First-principles data

Compound, System, Theory, Remark, Stable charge with the Fermi level at the VBM of amorphous InGaZnO4 [e]
"N_O with an additional F near the a-SiO2/a-InGaZnO4 interface, model 2", "3.5 Å deep in a-InGaZnO4, measured from interface 1", HISS, one site in one model; shallow levels aren't counted; includes a wider rearrangement of the stack; its depth differs with its charge, 6